{"formula": "monoclinic SnSiO4", "sg": "P21", "xc": "DFT-PBE", "mean bond length between the Sn site and its 4 nearest neighbours [angstrom]": 1.976}